First-principles data

Calculations on Ca2Co (I4/mmm) with DFT-r2SCAN yield a unscreened plasma energy of free electrons of 1.31 eV, a least unscreened plasma energy over polarisations of 0.99 eV, a lowest plasmon of 7.36 eV, a plasmonic quality −ε1/ε2 at 633 nm of 0.28, a sunlight absorbed by an opaque piece of 45 % and a daylight through a 10 nm film of 34 %.